Simulation summary

DFT (r2SCAN) predicts that LiCmSe2 (space group I41/amd, no. 141) has a calculated electronic band gap of 2.08 eV.
r2SCAN+rVV10 predicts that Ba2ZnScSe5 (space group Cmc21, no. 36) has an orbital-resolved DOS at E_F for Ba 5d (eV⁻¹ per Ba atom) of 0.075, an orbital-resolved DOS at E_F for Zn 3d (eV⁻¹ per Zn atom) of 0.060, an orbital-resolved DOS at E_F for Sc 3d (eV⁻¹ per Sc atom) of 0.057 and an orbital-resolved DOS at E_F for Se 4p (eV⁻¹ per Se atom) of 0.86.
DFT (r2SCAN) predicts that Y2Pt2Al3 (space group C2/m, no. 12) has a bare plasma frequency ω_pl of 3.93 eV, a Fermi-surface rms average of v_F of 4.70 ×10⁵ m/s, an interconnect figure of merit ρλ of 17.3 ×10⁻¹⁶ Ω m², a smallest intraband plasma frequency of 3.06 eV, a maximum plasma frequency of 4.85 eV and a product of resistivity and electron mean free path along the most favourable axis of 12.7 ×10⁻¹⁶ Ω m².
r2SCAN+rVV10 predicts that CaNpCl6 (space group C2/m, no. 12) has a formation energy of -2.40 eV atom⁻¹.
DFT (r2SCAN) predicts that V6C3N (space group R3, no. 146) has a minimum V–N interatomic distance of 1.97 Å and a minimum V–C interatomic distance of 1.98 Å.
r2SCAN+U gives Na3Fe(SO4)3 (space group R-3) a calculated electronic band gap of 2.40 eV.
DFT (r2SCAN) gives KGd(SO4)2·H2O (space group P21/c) a formation energy of -2.01 eV atom⁻¹.
r2SCAN+rVV10 gives Ge2Sb2Te5 (space group Cm, no. 8) an electronic density of states N(E_F) with SO coupling of 0.05 per eV per atom.